DFT results

compound	symmetry	case	functional	remark	result
Ca2TaO4	I4/mmm	-	LDA	doubtful: it includes the strain energy of another functional's geometry	formation energy -3.19 eV/atom
Sc3SiS2	Immm	+0.5% biaxial strain in the (001) plane	r²SCAN	-	electronic density of states near the Fermi level (within about 0.2 eV) 0.294 states/eV per atom; E(ε) − E(0) 0.585 meV/atom; mean in-plane normal stress in the tension-positive convention 0.982 GPa
NiIrRu4	P3m1	-	r²SCAN	-	electronic density of states near the Fermi level (within about 0.2 eV) 0.912 states/eV per atom
AgAuGa2Se4	I-4	-	r²SCAN	-	V/N 24.7 A^3/atom
GaNiPd2	P4/mmm	-	r²SCAN	-	V/N 13.6 A^3/atom
HgAgPS2O2	C2	-	r²SCAN	-	harmonic average of the effective mass of holes over crystal directions 0.779 m_0
MgGeO3	P21/m	-	r2SCAN+D3(BJ)	-	harmonic average of the effective mass of holes over crystal directions 3.563 m_0
CuNpNO	P4/nmm	-	GGA-PBEsol	-	V/N 11.5 A^3/atom
Mn3Nb5	P4/mmm	-	GGA-PBEsol	-	D_calc 8.799 g/cm³; average nearest-neighbor distance 2.633 Å; lattice parameter along the a axis 3.066 Å; lattice parameter c 12.63 Å; average distance from the Nb site to its first coordination shell 2.806 Å
PbGaPt2Ca	P4/nmm	-	LDA	-	electronic density of states near the Fermi level (within about 0.2 eV) 0.518 states/eV per atom
SnLa4SbTe2	P2/m	with the lattice vectors of La4SnAsTe2	GGA-PBEsol	-	electronic density of states near the Fermi level (within about 0.2 eV) 0.356 states/eV per atom; G_VRH 31.86 GPa; isotropic Young's modulus in the Voigt–Reuss–Hill (VRH) scheme 82.45 GPa; polycrystalline Poisson's ratio ν (Hill average) 0.294; longitudinal sound velocity vl (polycrystalline) 4.009 km/s; vt (polycrystal) 2.165 km/s
Cr3Pb2As2O2	I-4m2	-1% equibiaxial strain in (001)	TM	-	electronic density of states near the Fermi level (within about 0.2 eV) 0.562 states/eV per atom; spin polarization near the Fermi level 55.61 %; maximum local spin moment 3.124 μ_B